Calculations on Al₂SrBa₂As₄ (C2/m) with r²SCAN yield an avg. NN distance at the Sr site (10 neighbors) of 3.323 Å.